r2SCAN+rVV10 run on Cs2Pt3SnTe6 (R-3m) finished: density = 7.25 g/cm³, cohesive energy = 3.83 eV/atom
r2SCAN+rVV10 run on Rb2Mn3S4 (Ibam, #72) finished: shear modulus = 19 GPa, Young's modulus = 47 GPa
DFT (r2SCAN) run on YSiAsO6(11-22) (P312, #149) finished: surface energy = 1.31 J/m2
DD-RSH-CAM with spin-orbit coupling run on NH4In4IBr4 (P-4, #81) finished: theoretical excess of the least direct gap over the band gap by DD-RSH-CAM = 0.16 eV
hybrid DFT (HSE06) run on AlGeO2N (Cc) finished: theoretical least direct gap = 4.80 eV
DFT (r2SCAN) run on Li3BC2 (P-3m1, #164) finished: width of the hyperbolic range of photon energy = 0.94 eV, chroma C* = 32, lightness L* = 80, redness a* = -11, yellowness b* = 30, least plasma energy over polarisations = 2.17 eV
Boltzmann equation in r2SCAN+rVV10 run on W2SiS6 (P-3m1), temperature: 300 finished: mean lattice thermal conductivity at 300 K by the Boltzmann equation in r2SCAN = 84.96 W/(m K), lattice thermal conductivity in its worst direction at 300 K by the Boltzmann equation in r2SCAN = 1.21 W/(m K), ratio of the lattice thermal conductivity in r2SCAN with dispersion forces at 300 K in the best direction to that in the worst = 104.6, mean width of the phonons, as a share of their frequency, in r2SCAN with dispersion forces at 300 K = 0.4 %, share of the lattice thermal conductivity that is tunnelling between modes at 300 K by the Boltzmann equation in r2SCAN = 0.13 %
DFT-PBEsol run on Li2Nb3O6 (P63/mcm, #193) finished: volume = 10.5 Å³/atom
r2SCAN+rVV10 run on Nb2O3F3 (Cm, #8) finished: largest atomic moment = 0.25 μB, magnetisation = 0.00 T, lead of parallel spins over the best other order = -7 meV per magnetic atom
DFT (r2SCAN) run on YAuO2 (R-3m, #166) (remark: with spin-orbit coupling) finished: energy above competing phases = 76 meV/atom
r2SCAN+rVV10 run on BaGa2Si2As2 (R-3m, #166) finished: magnetic moment = 0.00 μB/atom
r2SCAN+rVV10 run on CsSr2As(0001) (R-3m, #166), another cut finished: surface energy = 0.22 J/m2
DFT-PBEsol run on ThOs4As10P2 (C2/m, #12) finished: density = 9.95 g/cm³, energy above competing phases = 16 meV/atom
DFT (r2SCAN) run on ZrO2 (Pbca, #61) finished: shear modulus = 70 GPa, Young's modulus = 186 GPa [measured: ZrO2 (monoclinic, P21/c): shear modulus = 96 GPa (polycrystal, 298 K); ZrO2 (phase not stated): Young's modulus = 210 GPa (approximate)]
DFT-PBEsol run on K6Ca4Mn10Sn3Sb7 (P4mm), (001) surface finished: surface energy = 0.10 J/m2
r2SCAN+rVV10 run on CaPbSe2 (P4/mmm, #123) finished: volume = 27.6 Å³/atom